| formula | system | functional | mean Ge–F bond distance [angstrom] | average Ge–O(oxo) bond length [angstrom] | number of H-bonds donated to outer-shell waters | no. of H-bonds accepted from outer H₂O |
|---|---|---|---|---|---|---|
| [GeOF2]²⁻ in aqueous solution | trigonal pyramid, spin singlet | B3LYP-D4/C-PCM with 12 explicit outer waters | 1.973 | 1.781 | 0.00 | 6 |